Calculated properties

formula; space group; case; functional; remark; result
hexagonal La2O3; P-3m1; Al on La's site next to Y on La's site, charge -1, spin 1/2, about Cs symmetry, nucleus: La with 7 O at 2.37 to 2.82 Å, 5.21 Å from the atom with the most spin; PBEsol on HSE06 geometries; -; net spin on the atom (in its Voronoi cell) 0.065 electrons
4H-SiC; -; silicon on the carbon site paired with carbon on the silicon site, 4H polytype, charge +1, spin 1/2, on the hexagonal site of C and the quasi-cubic site of Si, about Cs symmetry, nucleus: Si with 3 C at 1.86 to 1.87 Å and 1 Si at 2.21 Å, 2.21 Å from the atom with the most spin; r2SCAN on HSE06 geometries; -; net spin on the atom (in its Voronoi cell) 0.000 electrons
wurtzite GaN; P6₃mc; nitrogen interstitial paired with a silicon-for-gallium substitution, charge +1, spin 1/2, about Cs symmetry, nucleus: Ga with 4 N at 1.96 Å, 2.9 Å from the atom with the most spin; PBEsol on HSE06 geometries; -; net spin on the atom (in its Voronoi cell) 0.003 electrons
wurtzite AlN; P6₃mc; scandium-for-aluminum substitution paired with a germanium-for-aluminum substitution, charge 0, spin 1/2, about C1 symmetry, nucleus: Sc with 4 N at 2.05 to 2.10 Å, part of the defect, 2.86 Å from the atom with the most spin; DD-PBE0 on HSE06 geometries; this charge is never the stable one; net spin on the atom (in its Voronoi cell) 0.203 electrons
monoclinic HfO₂; P2₁/c; tungsten-for-hafnium substitution paired with an aluminum-for-hafnium substitution, charge -1, spin 1, about C1 symmetry, nucleus: Hf with 7 O at 2.03 to 2.27 Å, 3.3 Å from the atom with the most spin; PBEsol on HSE06 geometries; -; net spin on the atom (in its Voronoi cell) 0.006 electrons
m-ZrO₂; -; interstitial fluorine paired with a titanium-for-zirconium substitution, charge -2, spin 1/2, about C1 symmetry, nucleus: Ti with 7 O at 1.97 to 2.44 Å, part of the defect and with the most spin; PBEsol on HSE06 geometries; -; net spin on the atom (in its Voronoi cell) 0.784 electrons
zinc-blende Si₀.₅Ge₀.₅; F4̄3m; nickel-for-silicon substitution, an ordered alloy, charge -1, spin 1/2, about Cs symmetry, nucleus: Ge with 4 Si at 2.40 Å, 6.1 Å from the atom with the most spin, mean of 2 alike; PBEsol on HSE06 geometries; "not the lowest state that a search found; not HSE06's ground state"; net spin on the atom (in its Voronoi cell) 0.025 electrons
diamond cubic Si; Fd3̄m; zinc at a substitutional site paired with tellurium at a substitutional site, charge +1, spin 1/2, about Cs symmetry, nucleus: Zn with 3 Si at 2.32 to 2.39 Å and 1 Te at 2.69 Å, part of the defect, 2.39 Å from the atom with the most spin; hybrid DFT (HSE06); probably depends on the cell's size; "net spin on the atom (in its Voronoi cell) 0.111 electrons; net s spin on the atom (in its PAW sphere) -0.003 electrons; net p spin on the atom (in its PAW sphere) 0.058 electrons; net d spin on the atom (in its PAW sphere) 0.007 electrons"
Ge-I; -; interstitial fluorine paired with the vacancy, at the measured lattice, charge 0, spin 1/2, about Cs symmetry, nucleus: Ge with 4 Ge at 2.45 Å, 4.0 Å from the atom with the most spin; DD-PBE0 on HSE06 geometries; sensitive to the k-mesh; net spin on the atom (in its Voronoi cell) 0.043 electrons
alpha-quartz SiO₂; -; sulfur-for-oxygen substitution paired with a nitrogen-for-oxygen substitution, charge 0, spin 1/2, about C1 symmetry, nucleus: Si with 2 O at 1.61 to 1.62 Å, 1 N at 1.68 Å and 1 S at 2.09 Å, 1.68 Å from the atom with the most spin; hybrid DFT (HSE06); -; "net spin on the atom (in its Voronoi cell) -0.003 electrons; net s spin on the atom (in its PAW sphere) -0.004 electrons; net p spin on the atom (in its PAW sphere) -0.009 electrons; net d spin on the atom (in its PAW sphere) 0.007 electrons"
rutile SnO2; P42/mnm; Co on Sn's site, charge -1, spin 2, about D2h symmetry, nucleus: Sn with 6 O at 2.05 to 2.09 Å, 3.68 Å from the atom with the most spin, mean of 4 alike; PBEsol on HSE06 geometries; -; net spin on the atom (in its Voronoi cell) 0.004 electrons
cubic Y₂O₃; Ia3̄; hafnium-for-yttrium substitution paired with a calcium-for-yttrium substitution, charge -1, spin 1/2, on the Y site with 6 O at a mean 2.28 Å and the Y site with 6 O at a mean 2.28 Å, about C1 symmetry, nucleus: Y with 6 O at 2.24 to 2.38 Å, 3.79 Å from the atom with the most spin; r2SCAN on HSE06 geometries; -; net spin on the atom (in its Voronoi cell) 0.126 electrons
zircon (ZrSiO₄); -; yttrium-for-zirconium substitution, charge 0, spin 1/2, about C1 symmetry, nucleus: O with 1 Si at 1.66 Å and 2 Zr at 2.22 to 2.29 Å, 2.32 Å from the atom with the most spin; r2SCAN on HSE06 geometries; the defect's images may have set the spin's place; net spin on the atom (in its Voronoi cell) 0.319 electrons
ordered Hf₀.₅Zr₀.₅O₂; Pc; lanthanum-for-zirconium substitution, polar orthorhombic phase, Hf and Zr in alternate (001) planes, charge +1, spin 1, about C1 symmetry, nucleus: Hf with 7 O at 2.02 to 2.27 Å, 8.31 Å from the atom with the most spin; DD-PBE0 on HSE06 geometries; "a lower, rearranged state exists; the defect's images may have set the spin's place"; net spin on the atom (in its Voronoi cell) 0.008 electrons
zinc-blende InP; -; indium on the phosphorus site, charge 0, spin 1, about C3v symmetry, nucleus: In with 3 P at 2.56 to 2.57 Å and 1 In at 2.65 Å, 2.65 Å from the atom with the most spin; PBEsol on HSE06 geometries; -; net spin on the atom (in its Voronoi cell) 0.010 electrons
HfSiO4; I41/amd; La on Hf's site next to interstitial H, charge +2, spin 1, about C1 symmetry, nucleus: La with 8 O at 2.33 to 2.47 Å and 1 H at 2.65 Å, part of the defect, 4.78 Å from the atom with the most spin; hybrid DFT (HSE06); the defect's images may have set the spin's place; "net spin on the atom (in its Voronoi cell) 0.007 electrons; net s spin on the atom (in its PAW sphere) 0.001 electrons; net p spin on the atom (in its PAW sphere) 0.005 electrons; net d spin on the atom (in its PAW sphere) 0.001 electrons; net f spin on the atom (in its PAW sphere) 0.001 electrons"
rutile TiO₂; P4₂/mnm; palladium-for-titanium substitution, charge +1, spin 1/2, about C1 symmetry, nucleus: Ti with 6 O at 1.89 to 2.04 Å, 4.57 Å from the atom with the most spin; r2SCAN on HSE06 geometries; a lower, rearranged state exists; net spin on the atom (in its Voronoi cell) -0.001 electrons
bixbyite In₂O₃; -; indium vacancy paired with a tungsten-for-indium substitution, charge +1, spin 1/2, on the In site with 6 O at a mean 2.18 Å and the In site with 6 O at a mean 2.19 Å, about C1 symmetry, nucleus: In with 6 O at 2.10 to 2.27 Å, 2.22 Å from the atom with the most spin; PBEsol on HSE06 geometries; this charge is never the stable one; net spin on the atom (in its Voronoi cell) -0.006 electrons
zinc-blende GaAs; F-43m; Si on As's site next to a vacancy of As, charge +1, spin 1/2, about Cs symmetry, nucleus: Ga with 3 As at 2.40 Å, 4.34 Å from the atom with the most spin, mean of 2 alike; DD-PBE0 on HSE06 geometries; this charge is never the stable one; net spin on the atom (in its Voronoi cell) 0.089 electrons
wurtzite ZnO; -; sodium-for-zinc substitution paired with a silver-for-zinc substitution, charge -1, spin 1/2, about Cs symmetry, nucleus: Ag with 4 O at 2.02 to 2.26 Å, part of the defect and with the most spin; PBEsol on HSE06 geometries; sensitive to the k-mesh; net spin on the atom (in its Voronoi cell) 0.334 electrons
tetragonal SrTiO3; I4/mcm; Ni on Ti's site, charge -2, spin 1, about C4h symmetry, nucleus: Ti with 6 O at 1.82 to 2.05 Å, 3.85 Å from the atom with the most spin, mean of 6 alike; hybrid DFT (HSE06); some of the distortion may be the host's own; "net spin on the atom (in its Voronoi cell) 0.010 electrons; net s spin on the atom (in its PAW sphere) 0.001 electrons; net p spin on the atom (in its PAW sphere) 0.002 electrons; net d spin on the atom (in its PAW sphere) 0.011 electrons"
alpha-Al₂O₃; R3̄c; lanthanum-for-aluminum substitution paired with a germanium-for-aluminum substitution, charge +2, spin 1/2, about C1 symmetry, nucleus: La with 11 O at 2.13 to 3.04 Å, part of the defect, 4.13 Å from the atom with the most spin; hybrid DFT (HSE06); -; "net spin on the atom (in its Voronoi cell) 0.028 electrons; net s spin on the atom (in its PAW sphere) 0.002 electrons; net p spin on the atom (in its PAW sphere) 0.018 electrons; net d spin on the atom (in its PAW sphere) 0.009 electrons; net f spin on the atom (in its PAW sphere) 0.002 electrons"
zinc-blende GaP; F-43m; Te on P's site next to a vacancy of Ga, charge -1, spin 1/2, about Cs symmetry, nucleus: Te with 3 Ga at 2.60 to 2.63 Å, part of the defect, 3.59 Å from the atom with the most spin; hybrid DFT (HSE06); -; "net spin on the atom (in its Voronoi cell) 0.016 electrons; net s spin on the atom (in its PAW sphere) 0.002 electrons; net p spin on the atom (in its PAW sphere) 0.009 electrons; net d spin on the atom (in its PAW sphere) 0.002 electrons"